Calculated properties

Q: What does HSE06 ΔSCF on r2SCAN geometries give for a Ga atom (with a share of the trapped electrons; neighbours O at 1.83, 1.87 and 1.89 Å; nearest metal Ga at 2.32 Å; 4.73 Å from the defect) at an O vacancy holding one H (charge -1; as H on metal; the missing O was bonded to 3 Ga; nearest metals Ga at 1.8 Å, Ga at 1.8 Å, Ga at 2.5 Å, Ga at 3.4 Å and Ga at 3.7 Å) in Ga-Zn-O in the amorphous phase (Ga:Zn at. ratio 5:1) (remark: not checked against measurements; a learned potential made the glass; metals trap two of the electrons; without the cell's charged background, about 0.2 eV higher per unit of positive charge)?
A: The Ga 2p core-level binding energy shift relative to the Ga average in the defect-free film is -1.19 eV.

Task: estimate the PBE0-D3(BJ) on r2SCAN+rVV10 geometries result for the reaction Zn-O + H2O → Zn-OH + H-O of one molecule with one Zn-O bond in amorphous ZnSnO3 (at one 2 Å bond picked for a low transition state, with the attacked Zn bonded to 4 O, and the leaving O to 2 Zn and 1 Sn at angles of 97° and 125° to the bond) (remark: barely checked against measurements; a learned potential made the glass; other bonds change too; probably about 0.2 eV too low, to judge by coupled cluster on molecules; the search is unsure in glasses with a metal; includes a lasting rearrangement of the glass).
Answer: transition-state energy relative to the gas-phase molecule and pristine glass 0.24 eV